First-principles data

When the cubic KB6 (100) surface (space group Pm-3m) is calculated with r²SCAN, the E_vac − E_F is 1.74 eV.
We ran strained cells' stresses (r2SCAN+rVV10) on monoclinic SnGa4Se7 (space group Pc) and found that its longitudinal elastic constant supplied to AMSET is 56 GPa.
When rhombohedral BiSb3Te6 (space group R3m) is calculated with r2SCAN+rVV10, the phonon mean free path at 50% cumulative lattice thermal conductivity at 300 K (BTE, r2SCAN) is 14.7 nm, the average LTC at 300 K excluding isotope scattering, from r2SCAN Boltzmann transport calculations is 1.25 W/(m·K) and the 4-phonon to total scattering rate ratio for heat-carrying modes (phonon BTE, r2SCAN, 300 K) is 9.0 %.
When orthorhombic Hf3BN2 (space group Cmcm) is calculated with r²SCAN, the calculated bandgap is 0.00 eV.